First-principles data

At the r2SCAN+rVV10 level, Li4Ir in P4/mcc shows a G-modulus of 16 GPa and a modulus of elasticity of 39 GPa.